Calculated properties

crystal & symmetry & case & method & remark & trap level Et − Ev (+1/0) [eV] & donor ionization energy (+1/0) [eV] \\
\hline
InGaZnO₄ & P2/m, No. 10 & point defect Ag_Ga, ordered cation arrangement, net magnetization 1 μB (q = +1), 0 μB (q = 0) & HISS & this method missed its lab check & 0.79 & 3.26 \\